Computed values

Q: What does ωB97M-V//ωB97X-D3(BJ) give for the gas-phase dissociation YCl2(NHtBu)⁻ → YCl2⁻ + NHtBu (remark: not checked against measurements)?
A: The dissociation energy at 0 K is 3.48 eV.

Q: What does DD-r2SCAN give for Mn on Al's site in alpha-Al2O3 (R-3c) (net spin 3 μB at charge +1 and 4 μB at charge 0)?
A: The mass-weighted displacement ΔQ between the charge states (+1/0) is 1.44 amu^½ Å and the largest displacement of an atom between the charge states (+1/0) is 0.15 Å.